| Formula | Space group | System | Theory | Formation enthalpy [eV] |
|---|---|---|---|---|
| Ga₃Rh₄SnSr₂ | #115 | neutral Sn-on-Rh antisite defect (Sn(Rh)) (site 1 of 3), supercell size: 30 atoms, reference: pure elements | r²SCAN | 1.56 |